| Compound | Space group | System | Method | Remark | Unpaired electrons (charge 0) | Unpaired electrons (charge -1) | Unpaired electrons (charge -2) |
|---|---|---|---|---|---|---|---|
| monoclinic Cu$_{2}$SiS$_{3}$ | Cc | point defect $\mathrm{V_{S}}$, site 4a at 0.37 0.42 0.12 | r2SCAN with HSE06 band edges | further charges may be stable | 0.00 | 1 | 0.00 |